First-principles data

| Crystal | System | Theory | Remark | Result |
|---|---|---|---|---|
| reaction Ti(CH3CH(CH2)O)(CH3CH(CH3)O)3* → Ti(CH3CH(CH3)O)3* + CH3CH(CH2)O* on Si/Ti-terminated Ti5Si3(0001) | - | optB88-vdW//rev-vdW-DF2 | the same calculation in rev-vdW-DF2 missed its lab check; the program warned about an electronic state; the barrier may be too low, as DFT didn't follow the whole path | Ea from the adsorbed reactant 0.32 eV |
| amorphous indium zinc oxide with an atomic In:Zn ratio of 1:1 | O atom (bonded to 2 In and 2 Zn; 3.44 Å from the defect) at an O vacancy with one H 4.1 Å away (charge -1; as H on metal; the missing O was bonded to 2 In and 2 Zn; the metals nearest to the vacant site are Zn at 1.6 Å, In at 1.8 Å, In at 2.5 Å, In at 3.1 Å and Zn at 3.3 Å) | r2SCAN meta-GGA | not checked against measurements; a learned potential made the glass; metals trap two of the electrons, and in HSE06 such forms are almost never as stable as charge +1; without the cell's charged background, about 0.2 eV higher per unit of positive charge; with the core hole its sign may differ | initial-state contribution to the O 1s binding energy shift from the average over O atoms in the defect-free film -0.16 eV; defect-induced initial-state shift in the O 1s binding energy of the same atom 0.13 eV |
| antipolar o-ZrO₂ (Pbca) with Sn substituted at 6.25% of the cation sites | clamped to the polar phase's (111) plane at 0% biaxial strain, in its own lowest orientation, one quasi-random Zr30Sn2O64 cell | r2SCAN+rVV10 | - | volume/cation 33.71 Å³; half the trace of the in-plane stress tensor (tensile positive) 1.3 GPa |
| fivefold site on the (01-12) surface of FeF₃ | reaction Fe* + F* + Sn(acac)2(g) → Fe(acac)* + SnF(acac)(g) at a top Fe atom (originally bonded to 5 F), 1.33 nm² cell | RPBE//r2SCAN+rVV10 | not checked against measurements | ΔE of ligand uptake -0.43 eV |